LaY2Ni4Zn2 [C2/m] / hybrid DFT (HSE06) (remark: doubtful: it includes the strain energy of another functional's geometry) / formation energy per atom -0.42 eV per atom
Fe3AlInSi3 [P-1] / DFT-PBEsol / formation energy per atom -0.40 eV per atom